L12 Al3Sc (Pm-3m), Nb on Al's site by PBEsol (remark: not checked against measurements) => relaxation volume 6.9 Å³, slope of the formation energy with tensile biaxial strain in the (001) plane (minimum over orientations) -85 meV/%, slope of the formation energy with tensile biaxial strain in the (001) plane (maximum over orientations) -15 meV/%, slope of the formation energy with tensile strain under uniaxial stress along [100] (minimum over orientations) -64 meV/%, slope of the formation energy with tensile strain under uniaxial stress along [100] (maximum over orientations) -6 meV/%